Crystal & Space group & Functional & Remark & Formation energy [eV/atom] \\
\hline
Ba2SrSnSe3S & Pm & PET-MAD-S 1.6 (machine-learned potential) & - & -1.9 \\
AgGeP & R3m, No. 160 & HSE06 & - & 0.0 \\
LiAgO$_2$ & C2/m, No. 12 & WC & doubtful: it includes the strain energy of another functional's geometry & -0.8 \\
ZnIn$_2$SnAs$_4$ & I$\bar{4}$2m, No. 121 & r²SCAN & - & -0.3 \\
Ba$_2$MgS$_2$Br$_2$ & I4/mmm, No. 139 & SevenNet-0 (machine-learned potential) & - & -2.0 \\
ordered Ba$_{0.5}$Sr$_{0.5}$Cu$_2$O$_2$ & I$\bar{4}$m2, No. 119 & TM & doubtful: it includes the strain energy of another functional's geometry & -1.3 \\
NaAuZn$_2$Sn & I4mm, No. 107 & SG4 & - & -0.1 \\
YScCuAg & P4mm, No. 99 & GGA-PBEsol & - & -0.3 \\
ordered MgSn$_{0.5}$Ge$_{0.5}$P$_2$ & I$\bar{4}$, No. 82 & LDA & - & -0.3 \\
Rb$_2$LiTeH & P4/mmm, No. 123 & LDA & - & -0.6 \\
Ca$_4$AsSe$_2$Cl & I4/mmm, No. 139 & GGA-PBEsol & - & -1.9 \\
Cu$_2$In$_4$SbPTe$_4$ & C222, No. 21 & HSE06 & - & -0.4 \\
TaNb$_2$Au$_6$Al$_3$ & Cmmm, No. 65 & HSE06 & - & -0.2 \\
Pb5Te3SSe & Cm & optB88-vdW & doubtful: it includes the strain energy of another functional's geometry & -0.5 \\
GeV$_2$S$_4$Se$_2$ & P$\bar{3}$m1, No. 164 & vdW-DF2 & - & -0.6 \\
Hf$_2$WC$_3$ & P$\bar{3}$m1, No. 164 & BLYP & - & -0.7 \\
W2S3O3 & C2/m & r²SCAN & - & -1.2 \\
La$_3$YS$_4$ & Cmmm, No. 65 & HSE06 & doubtful: it includes the strain energy of another functional's geometry & -2.3 \\
Sc$_2$BiSb$_5$S$_{12}$ & P1, No. 1 & GGA-PBEsol & - & -0.7 \\
Y$_3$InN & Pm$\bar{3}$m, No. 221 & GGA-PBEsol & - & -1.1 \\
La$_4$Pt$_2$CuAg$_5$ & Fmm2, No. 42 & r²SCAN & - & -0.5 \\
ordered BaScAgS$_2$Te$_{0.5}$Se$_{0.5}$ & Amm2, No. 38 & rMS-RPBEl & - & -1.4 \\
Ti$_3$Ir$_2$CuGa$_2$Al & Amm2, No. 38 & HSE06 & - & -0.8 \\
Ag$_2$PdPt$_5$ & Amm2, No. 38 & r²SCAN & - & 0.0 \\
La$_4$Zn$_3$Ga & R$\bar{3}$m, No. 166 & GGA-PBEsol & - & -0.4 \\
Ca6Si2O & Fm-3m & GGA-PBEsol & - & -0.9 \\
AgZnGe & F$\bar{4}$3m, No. 216 & r²SCAN & - & 0.2 \\
Ag2CdSiSe3Te & Cm & MS2 & doubtful: it includes the strain energy of another functional's geometry & -0.2 \\
Sn$_3$SeS$_5$ & R3, No. 146 & rVV10 & - & -0.5 \\
EuIr$_2$Ge$_2$ & I4/mmm, No. 139 & r²SCAN & - & -0.8 \\
ordered Mg$_{0.25}$Cd$_{0.25}$Zn$_{0.5}$S & Cm, No. 8 & optB88-vdW & - & -1.1 \\
ordered PbHf$_{0.5}$Ti$_{0.5}$O$_3$ & R3, No. 146 & LAK & doubtful: it includes the strain energy of another functional's geometry & -2.8 \\